Computed values

Formula  Space group  System  Theory  Remark  Result
ordered In₀.₄Ga₀.₆N  #5  -  PBEsol  -  volume per atom 12.9 Å^3/atom
HfGe₂SiO₈  #3  neutral germanium vacancy defect (site 1 of 2), 24-atom simulation cell, with respect to the elemental phases  r2SCAN+rVV10  doubtful: it includes the strain energy of another functional's geometry  E_f 11.15 eV
B₆As  #166  (101̄1) slab, slab thickness = 9.7 Å  HSE06  doubtful: the step to a band edge, which was taken from another method's bands, may not hold here  ionization potential 5.73 eV
IrNiSi2  Pmc21  -  SevenNet-0 (machine-learned potential)  -  E_form -0.64 eV per atom